Calculated properties

With PBE0-D3(BJ)/SMD//B3LYP-D4, we obtain for the aqueous cleavage of the Ge-O bond of Ge(SiH3)3-OH (a cluster model of SiGe) by water (3 further explicit waters, in pure water, direct path with no adduct) (remark: this method missed its lab check) a Gibbs energy of the reactant complex relative to the separated reactants (25 °C) of 9.2 kJ/mol, a Gibbs energy of the transition state relative to the separated reactants (Ge-O forms, Ge-O breaks and 4 H transfers, 25 °C) of 107.8 kJ/mol and a Gibbs energy of the product complex relative to the separated reactants (25 °C) of 6.9 kJ/mol.

Calculations on In-N bond breaking by HF(aq) in InN modeled as an In(OH)F(H₂O)-NHIn(OH)₂(H₂O) cluster (3 further explicit waters, etchant at 1 mol/L, a path on which the metal first binds the new group) with LC-ωPBE-D3(BJ)/SMD//B3LYP-D4 (remark: this method missed its lab check; the metal has fewer neighbors than in many solids, so may react far more easily than its film; the metal may hold too few waters; ωB97M-V's barriers on metals are below measured ones; forms with a further bridge, which can be much lower, were left out) yield a Gibbs energy barrier at 25 °C (largest rise from the reactants or any minimum reached first) of 68.9 kJ/mol and a log10 of the Eyring rate per bond in s⁻¹ (25 °C, 1 mol/L of etchant) of 0.7.

Calculations on the transition state of the gas-phase ligand exchange Sn(N(CH3)2)4 + Si2H6 → SnH(N(CH3)2)3 + CH3N(CH3)SiH2SiH3 (singlet path) with ωB97X-D3(BJ) yield a magnitude of the imaginary frequency of 87 cm-1, a Sn-Si distance (additional bond between the two reactants) of 3.04 Å, a Sn-Si Mayer bond order (additional bond between the two reactants) of 0.14 and a total Hirshfeld charge on the first reactant's atoms of 0.21 e.

Calculations on an O atom (bonded to 2 In and 1 Zn; 2.66 Å from the defect) at an O vacancy (charge 0; the missing O was bonded to 4 In; nearest metals In at 1.8 Å, In at 2.1 Å, In at 2.2 Å, In at 2.8 Å and In at 3.5 Å) in amorphous In-Ga-Zn oxide (In:Ga:Zn = 4:1:1) with r²SCAN (remark: not checked against measurements; a learned potential made the glass; includes a lasting rearrangement of the glass; with the core hole its sign may differ) yield an initial-state O 1s binding-energy shift (relative to its element's mean in the defect-free film) of -0.04 eV and an initial-state O 1s binding-energy shift (relative to the same atom without the defect) of 0.15 eV.